Calculated properties

cubic caesium iodide, (110) surface, 16.5 Å film / HSE06 / ionization potential (IP): 5.64 eV [experimental value: CsI (Pm-3m): ionisation energy = 6.4 eV (photoemission threshold)]
hafnium silicon telluride, Br substitutional on Te in a sheet, under +0.5% of biaxial strain in its plane, 1 in 8 / PBEsol / a-axis length: 3.636 Å / vertical distance between the top and bottom atoms: 6.916 Å / ⟨d⟩ from the doped site to its 4 NNs: 2.860 Å / per-atom area change ΔA/A$_0$: 0.000 %
Pt3Au2Ag (space group Amm2) / PBEsol / mean density of states in a window of roughly ±0.4 eV centred on E$_F$: 0.548 states/eV per atom
Ge$_3$N$_8$SiSn$_2$ (space group Pm) / PBEsol / density: 5.290 g/cm3 / average distance from each atom to its closest neighbor: 1.836 Å / a-axis length: 8.175 Å / unit-cell parameter b: 3.156 Å / lattice parameter c: 8.254 Å / interaxial angle β in the conventional cell: 118.6 °
ordered Ge$_{0.375}$Si$_{0.625}$ (space group Amm2), neutral missing Ge atom (site 1 of 2), under +4.5% of biaxial strain in the (001) plane, 32-atom cell / LDA / net spin magnetisation per cell: 0.004 μ_B / largest single-site spin moment (m$_{max}$): 0.000 μ_B
Ti2Cu12AlNi (space group Fmm2) / LDA (remark: doubtful: it includes the strain energy of another functional's geometry) / heat of formation: -0.06 eV per atom
Co$_2$Fe (space group P$\bar{3}$m1) / PBE+D2 / total magnetic moment per atom: 1.91 μ_B/atom
HfSe$_4$Ta (space group P2/m), 2D form, 3 layers / PBE+D3(BJ) / workfunction: 4.82 eV
silver indium ditelluride (space group R3m) / PBEsol / heat of formation: -0.16 eV per atom [experimental value: AgInTe2 (I-42d): formation enthalpy = -123 kJ/mol]
PtSn$_4$ (space group C2/c), neutral missing Sn atom, 30-atom cell / PBEsol / mean density of states in a window of roughly ±0.4 eV centred on E$_F$: 0.390 states/eV per atom
AsGa$_2$N (space group P$\bar{4}$m2) / PBEsol / incompressibility: 108 GPa
Ge2NI (space group Pmn21) / LDA / hole eff. mass (directional harmonic avg.): 0.421 m0